DFT results

unsupported (111) nanosheet comprising 5 cationic layers of m-HfO2 (P21/c), clean surface, 1×2 supercell
functional: one-shot HSE06 on r²SCAN+rVV10 orbitals and geometries
remark: not checked against measurements; the k-mesh can miss a band edge
ionisation energy (mean of both faces): 7.93 eV
electron affinity (mean of both faces): 2.17 eV
computed band gap (counting any surface states): 5.76 eV

the reaction CH3CH(CH3)OH* → CH3CH(CH2)OH* + H* on Ru(0001) precovered with 1.9 (EtCp) per nm², 1.59 nm² cell
functional: harmonic transition-state theory on rev-vdW-DF2
remark: this method missed its lab check on clean surfaces' barriers; may be too fast, as any rise to the separated fragments isn't counted
log10 of the forward rate constant in s⁻¹ (200 °C): 3.9
log10 of the forward rate constant in s⁻¹ (300 °C): 5.3
log10 of the forward rate constant in s⁻¹ (400 °C): 6.3

low quartz (silicon dioxide), S_O defect
functional: DD-RSH-CAM
emission width at 300 K (electron capture at charge +1): 0.79 eV

a-InGaZnO4 (cooling rate 270 K/ps), Ga atom (bonded to 4 O; 3.36 Å from the defect) at an O vacancy (charge 0; the missing O was bonded to 2 In and 1 Ga; nearest metals In at 1.0 Å, In at 2.2 Å, Ga at 2.9 Å, Ga at 3.4 Å and Zn at 3.7 Å)
functional: HSE06 on r²SCAN geometries
remark: such values missed their lab check; a learned potential made the glass; the structure isn't a minimum in HSE06
quadrupole coupling C_Q of ⁷¹Ga: -8.3 MHz

β-Si3N4(0001) with surface group densities of 6.0 nm⁻² for OH and 6.0 nm⁻² for NH, etch step (*N)2(*NH)SiF + HF(g) + H2O(g) → (*N)2SiF2···*NH2 + H2O(g) (HF adding across the Si-N back bond (to *NH), with H2O as the proton's relay), 1.50 nm² supercell
functional: rev-vdW-DF2//r²SCAN+rVV10
remark: r2SCAN+rVV10 missed its lab check on barriers; a higher saddle may lie on the way; a lower path may exist; the surface is metastable, as it has a lower form
activation barrier (from the adsorbed state): 1.68 eV
transition-state energy (relative to the separated reactants): 0.56 eV
reverse barrier (from the adsorbed products): 0.70 eV

ordered Hf0.5Zr0.5O2 (space group No. 7), La_Zr defect, polar orthorhombic phase, Hf and Zr in alternate (001) planes, charge +1, spin 1, about C1 symmetry, nucleus: O with 1 O at 2.08 Å, 1 Hf at 2.09 Å, 1 Zr at 2.13 Å and 1 La at 2.31 Å, 5.24 Å from the atom with the most spin
functional: PBEsol on HSE06 geometries
remark: a lower, rearranged state exists; the defect's images may have set the spin's place
isotropic ¹⁷O hyperfine coupling a: -18.9 MHz
axial ¹⁷O hyperfine coupling b (A∥ = a + 2b): -35.1 MHz
quadrupole coupling eQVzz/h of ¹⁷O: -6.74 MHz
net spin on the atom (in its Voronoi cell): 0.442 electrons

N–Ne pair (neutral atoms, isolated), head-on approach along the lowest potential curve found, at the stated c.m. energy
functional: scalar-relativistic LDA
remark: not checked against measurements
distance of closest approach (at 1 eV): 1.783 Å
distance of closest approach (at 3 eV): 1.536 Å
distance of closest approach (at 10 eV): 1.072 Å
distance of closest approach (at 30 eV): 0.826 Å
distance of closest approach (at 100 eV): 0.609 Å
distance of closest approach (at 300 eV): 0.4347 Å

one Li atom on free-standing graphene with a divacancy whose 4 rim atoms are each terminated by one H, initial adsorption site, periodic layer of 74 atoms per supercell
functional: r²SCAN+rVV10
work function (on the atom's side): 3.20 eV

amorphous In-Zn oxide (In:Zn = 1:1), Zn atom (bonded to 4 O; 3.86 Å from the defect) at interstitial H (charge -1; as H on metal; nearest metals In at 1.8 Å, Zn at 2.3 Å, Zn at 2.6 Å, Zn at 2.7 Å and In at 3.2 Å)
functional: DFT-r2SCAN
remark: not checked against measurements; a learned potential made the glass; usually not the lowest form at this charge; without the cell's charged background, about 0.2 eV higher per unit of positive charge; with the core hole its sign may differ
initial-state Zn 1s binding-energy shift (relative to its element's mean in the defect-free film): -0.06 eV
initial-state Zn 1s binding-energy shift (relative to the same atom without the defect): 0.12 eV

Si–Si bond-breaking reaction between HF2⁻ and SiH(GeH3)2-SiH3, a cluster model for SiGe, in water, associative pathway, 3 additional explicit waters, etchant concentration 1 mol/L
functional: r²SCAN-D4/SMD//B3LYP-D4
remark: this method missed its lab check
Gibbs energy barrier at 25 °C (largest rise from the reactants or any minimum reached first): 116.8 kJ/mol
log10 of the Eyring rate per bond in s⁻¹ (25 °C, 1 mol/L of etchant): -7.7

the reaction CH3CCH2* → CH2CCH2* + H* on Mo/N-terminated β-Mo2N(001)
functional: harmonic transition-state theory on RPBE//rev-vdW-DF2
log10 of the forward rate constant in s⁻¹ (200 °C): 11.1
log10 of the forward rate constant in s⁻¹ (300 °C): 11.5
log10 of the forward rate constant in s⁻¹ (400 °C): 11.7
log10 of the backward rate constant in s⁻¹ (300 °C, per site at unit coverages): 7.2

Rb–La pair (neutral atoms, isolated), head-on approach along the lowest potential curve found, at the stated c.m. energy
functional: scalar-relativistic Hartree-Fock
remark: not checked against measurements
distance of closest approach (at 1 eV): 2.933 Å
distance of closest approach (at 3 eV): 2.484 Å
distance of closest approach (at 10 eV): 2.051 Å
distance of closest approach (at 30 eV): 1.673 Å
distance of closest approach (at 100 eV): 1.293 Å
distance of closest approach (at 300 eV): 0.976 Å

bare (100) face of TiN, tricarbonyl(cycloheptatriene)molybdenum adsorbed on a full inhibitor layer of butanal (bound by butanal → C4H7O* + ½ H2; 5.6 per nm²), less one molecule per cell,, 1.78 nm² surface unit cell
functional: transition-state theory on optB88-vdW//r²SCAN+rVV10
remark: not checked against measurements; with estimated vibrations
Arrhenius activation energy of molecular desorption (250 °C): 0.71 eV
log10 of the rate constant of molecular desorption in s⁻¹ (150 °C): 9.5
log10 of the rate constant of molecular desorption in s⁻¹ (250 °C): 11.1
log10 of the rate constant of molecular desorption in s⁻¹ (350 °C): 12.2

In-Zn-O in the amorphous phase (In:Zn at. ratio 1:2), In atom (with a share of the trapped electrons; neighbours O at 2.12, 2.13, 2.25, 2.40 and 2.57 Å; nearest metal Zn at 2.68 Å; 3.93 Å from the defect) at interstitial H (charge -1; as a hydroxyl; nearest metals Zn at 2.4 Å, In at 2.4 Å, In at 2.8 Å, Zn at 3.0 Å and In at 3.0 Å)
functional: DFT-r2SCAN
remark: a learned potential made the glass; it may ionize in a larger cell; metals trap two of the electrons, and in HSE06 such forms are almost never as stable as charge +1
gain of s electrons in the atom's sphere (relative to the same atom without the defect): 0.09

a free-standing (011) film of 12 cation layers cut from polar orthorhombic (Pca21) ZrO2, polar axis c, with 1 × (OH⁻ added on the positive face and H⁺ added on the negative face) per 38 Å² cell
functional: r²SCAN+rVV10
remark: not checked against measurements
mean cation Bader charge in cation layer 1 (counted from the polarization's positive face): 2.63 e
mean cation Bader charge in cation layer 2 (counted from the polarization's positive face): 2.66 e
mean cation Bader charge in cation layer 3 (counted from the polarization's positive face): 2.67 e
mean cation Bader charge in cation layer 4 (counted from the polarization's positive face): 2.67 e
mean cation Bader charge in cation layer 5 (counted from the polarization's positive face): 2.68 e
mean cation Bader charge in cation layer 6 (counted from the polarization's positive face): 2.68 e

interstitial hydrogen in amorphous Ga2O3, charge state q = +1, hydroxyl with r(O–Ga) = 1.89, 1.99 Å and r(H···O) = 1.97 Å to the next O
functional: DFT-r2SCAN
remark: a learned potential made the glass; this method's wavenumbers just missed their lab check
harmonic O-H stretch wavenumber: 3381 cm-1
O-H bond length: 0.985 Å
Bader charge of H: 0.63 e